{"compound": "the reaction O3* → O2* + O* on Ir(111) precovered with 2.5 Me-amd per nm²", "system": "1.61 nm² cell, Me-amd: N,N'-dimethylacetamidinate", "method": "r2SCAN+rVV10//rev-vdW-DF2", "remark": "the same calculation in rev-vdW-DF2 missed its lab check on clean surfaces' barriers; an adsorbed state may be short-lived; no saddle was found on the path", "proposed-path peak energy vs. separately adsorbed products [eV]": 2.24}